DFT results

## boundary diffusion of Mo in hcp Ru along the (202̄1)[12̄10] symmetric tilt boundary
r²SCAN results
remark: this method missed its lab check
segregation energy relative to the most stable site in bulk Ru (negative = favourable): -0.21 eV